DFT results

crystal, space group, method, result
Th2AlH4, No. 140, r²SCAN, elastic constant (C11) 185 GPa; elastic constant (C12) 60.3 GPa; elastic constant (C13) 50.2 GPa; elastic constant (C33) 222 GPa; elastic constant (C44) 67.4 GPa; elastic constant (C66) 67.0 GPa
Hf2RhIr, No. 59, r²SCAN, formation energy -0.95 eV/atom
Ba2MgGa3Sn4, No. 115, r²SCAN, resistivity times mean free path along worst axis 171 ×10⁻¹⁶ Ω m²
SrMg2SnGe, No. 107, r²SCAN, nearest neighbours (Sn–Ge) 2.74 Å; nearest neighbours (Mg–Ge) 2.76 Å; nearest neighbours (Sr–Sn) 3.55 Å
AlSb2O6, No. 150, r²SCAN, "electrons per atom (filled shells, Al 3p) 0.6; band centre from the Fermi level (filled shells, Al 3p) -6.40 eV; electrons per atom (filled shells, Sb 5s) 1.0; band centre from the Fermi level (filled shells, Sb 5s) -9.24 eV; electrons per atom (filled shells, Sb 5p) 1.2; band centre from the Fermi level (filled shells, Sb 5p) -7.20 eV"
NaTlSr2Br6, No. 146, r2SCAN+rVV10, volume 35.8 Å³/atom
LaIrZn2Al, No. 44, r²SCAN, bulk modulus 94 GPa
Fe3Al4, No. 139, r²SCAN, elastic constant (C11) 224 GPa; elastic constant (C12) 99.8 GPa; elastic constant (C13) 107 GPa; elastic constant (C33) 192 GPa; elastic constant (C44) 144 GPa; elastic constant (C66) 117 GPa